Simulation summary

crystal  system  method  remark  result
free-standing Hf0.5Zr0.5O2 slab (parent phase: monoclinic P21/c, orientation: (-101), cation layers: 8)  Hf and Zr planes interleaved one by one, -1.5% applied biaxial strain, both faces bare  one-shot HSE06 on r2SCAN+rVV10 orbitals and geometries  not checked against measurements; the k-mesh can miss a band edge  mean ionization potential (IP) of the top and bottom surfaces 7.42 eV; mean electron affinity of the two faces 2.04 eV; calculated bandgap (counting any surface states) 5.37 eV
unsupported 12-cation-layer HfO2 (011) slab cleaved from the antipolar Pbca phase  pristine surface, indexed using lattice parameters 10.0, 5.2 and 5.0 Å  r2SCAN+rVV10  the same calculation in HSE06 missed its lab check; the k-mesh can miss a band edge  mean bulk-based ionization potential (IP) of the top and bottom surfaces 6.96 eV
isolated slab with 4 metal-atom layers built from bulk ferroelectric Pca21 ZrO2 in the (100) orientation  unpassivated film, lattice optimized in the film plane, pre-relaxation areas, c is the polar axis  HSE06 on r2SCAN+rVV10 geometries  not checked against measurements; the k-mesh can miss a band edge  ionization potential (IP) at the face with the higher vacuum level 8.15 eV; ionisation energy on the lower-vacuum-level side 7.73 eV; E_vac − E_CBM at the surface with the higher vacuum level 3.70 eV; electron affinity χ at the face with the lower vacuum level 3.28 eV; calculated bandgap (counting any surface states) 4.45 eV